DFT results

| crystal | space group | functional | remark | result |
|---|---|---|---|---|
| LiSSeV | P-3m1, #164 | DFT (r2SCAN) | - | convex hull distance ΔE_hull 57 meV/atom; energy of cohesion 4.15 eV atom⁻¹; ρ 4.28 g/cm3 |
| AgBr5CoRb | C2/c, #15 | r2SCAN+U+rVV10 shifted to the HSE06 gap | - | refractive index at 589 nm at 6° to the c axis 1.47; index of refraction at 589 nm approximately perpendicular to the bc-plane 1.88; b-axis refractive index at 589 nm 2.47 |
| V3Co5 | Cmmm | DFT (r2SCAN) | - | unscreened free-electron (Drude) plasma energy 2.68 eV; minimum unscreened ħω_p over polarizations 2.49 eV; position of the lowest plasmon resonance 16.22 eV; solar absorptance αs (opaque) 39 %; light transmittance τv of a 10 nm layer 11 %; spectral width of the indefinite-permittivity range 0.00 eV |
| Y6C3TeS2 | C2/m | DFT (r2SCAN) | - | E_f -1.35 eV atom⁻¹ |
| NbO4Ta | Cmmm, #65 | DFT (r2SCAN) | - | modulus of rigidity (G) 107 GPa; modulus of elasticity in tension 283 GPa; transverse contraction ratio 0.32; ρ 7.95 g/cm3; bulk modulus under hydrostatic loading 260 GPa; universal elastic anisotropy index 1.8 |
| Co2Ir2Ni5 | P-1, #2 | DFT (r2SCAN) | - | ρλ figure of merit along the worst transport axis 11.2 ×10⁻¹⁶ Ω m²; spin polarization of the current 29 % |
| GaMgY2 | P4/mmm, #123 | DFT (r2SCAN) | metallic, and in good metals electrons carry most of the heat | bulk-to-shear modulus ratio 1.66; vl 4.70 km s⁻¹; transverse sound velocity 2.72 km s⁻¹; Debye sound velocity vD 3.02 km s⁻¹; characteristic Debye temperature Θ 307 K; minimal lattice thermal conductivity (k_min) 0.66 W/m·K |
| Au3K2 | Immm, #71 | DFT (r2SCAN) | - | average atomic basin volume of potassium from Bader analysis 21.2 Å³; average atomic basin volume of gold from Bader analysis 30.9 Å³ |